We ran MACE-MPA-0 (machine-learned potential) on Na2KPO4 (I-42m) and found that its volume per atom is 14.6 Å3/atom.
When YSnAs2 (P4/mmm) is calculated with PBEsol (remark: doubtful), the near-Fermi-level density of states (DOS, window half-width ≈ 0.4 eV) is 0.340 states/eV per atom.
We ran PET-MAD-S 1.6 (machine-learned potential) on Mg2Sc2Pt3 (R-3m) and found that its E_form is -1.10 eV atom⁻¹.
We ran r2SCAN on La3SnO (Pm-3m) (+0.8% biaxial strain in the (001) plane) and found that its lowest optical-branch frequency at the BZ center (negative for an imaginary mode) is 92.67 cm^-1.